Calculations on an O atom (bonded to 1 In, 1 Ga and 2 Zn at 1.94 to 2.17 Å) in amorphous InGaZnO4 of low density (5.53 g/cm³) (defect-free, quenched sample 3) with r²SCAN with semicore states (remark: such values missed their lab check; a learned potential made the glass; the sign means little, as η is near 1) yield a quadrupole coupling C_Q of ¹⁷O of 2.29 MHz.